DFT results

We ran PBEsol ΔSCF on r2SCAN+rVV10 geometries on a surface Ga atom (bonded to 5 O, and to O of the adsorbate; 1.7 Å below the adsorbate-free surface's top heavy atom) beside reacted HCOOH (split into CHO2 (on Ga) and H (on O)) on hydroxylated β-Ga2O3(010) surface with 5.8 terminal and 5.8 bridging OH groups per nm² (areal coverage of 0.73 per square nanometer) (remark: its lab check passed, but had no case like this; its calibration, in a metal, may not carry over; other products may be lower) and found that its core-level Ga 2p3/2 binding energy (from the vacuum level of the adsorbate-free surface, calibrated to one measured line) is 1122.23 eV.